Calculated properties

H3PO4-assisted hydrolysis of the Si–N bond in the silicon nitride cluster model Si(NH2)3-NH2 in aqueous solution, 3 further explicit waters, etchant at 1 mol/L, associative path
functional: ωB97M-V/SMD//B3LYP-D4
remark: this method missed its lab check
Gibbs energy of the reactant complex relative to the separated reactants (25 °C): -21.1 kJ/mol
Gibbs energy of the first transition state relative to the separated reactants (Si-O forms, 25 °C): 17.3 kJ/mol
Gibbs energy of the first intermediate relative to the separated reactants (adduct, 25 °C): -22.7 kJ/mol
Gibbs energy of the second transition state relative to the separated reactants (H transfer, 25 °C): -4.8 kJ/mol
Gibbs energy of the second intermediate relative to the separated reactants (adduct, 25 °C): -11.7 kJ/mol
Gibbs energy of the third intermediate relative to the separated reactants (adduct, 25 °C): -72.6 kJ/mol